PET-OMat-S (machine-learned potential) run on Ge₂SbAuTe₅ (P3m1, no. 156) finished: ΔEf = -0.07 eV per atom
PBEsol run on CaAu₅ (F4̄3m, no. 216), neutral vacant gold site (16-fold site), 24-atom host supercell, Ca-rich regime finished: defect formation energy = 0.02 eV
LDA run on HfReS₂Se₂ (P6̄m2, no. 187), arsenic dopant on a sulfur site, 1/8 substitution finished: DOS within ~0.4 eV of EF = 0.422 states/eV per atom
HSE06@PBE run on Rb₂PdC₂ (P3̄m1, no. 164), (112̄0)-oriented surface, t_film = 8.0 Å finished: ionisation energy = 3.56 eV
r2SCAN run on PdNiZn₂ (Pmmm, no. 47), (110)-oriented surface, t_film = 8.6 Å finished: electron work function = 4.73 eV
PBEsol run on SnSi₂ (I4₁/amd, no. 141), (101)-oriented surface, slab thickness 8.0 Å, H-passivated finished: slab thickness between the outermost non-H nuclei = 6.942 Å, d_min (non-H atoms only) = 2.334 Å
PW91 run on SnSi₁₁ (R3, no. 146), neutral vacant silicon site (site 6 of 7), 48-atom supercell finished: computed E_LUMO − E_HOMO = 0.000 eV
PBE run on PtCuSn₂ (Pnnm, no. 58), (010)-oriented surface, t_film = 14.3 Å finished: computed bandgap energy = 0.00 eV
PBE run on Li₂TaSbO₆ (R3̄, no. 148) finished: volume = 10.8 Å³/atom
MACE-MPA-0 (machine-learned potential) run on Cd2SSe (R3m), As substituting for S, under +0.5% of biaxial strain in the (0001) plane ({111} on the underlying cubic axes), 1 in 7 finished: ΔE_sub = 1.33 eV
revTPSS run on Pb₃S₂Se (P3̄m1, no. 164), antimony dopant on a lead site (next to 3 S and 3 Se), with 8.33% antimony finished: computed largest Eg near the Fermi energy = 0.439 eV, computed E_LUMO − E_HOMO = 0.000 eV
PBE run on PdNi3, (110) film, about 8 Å thick ({111} on the underlying cubic axes), with Au for the outermost Pd finished: electron work function = 5.18 eV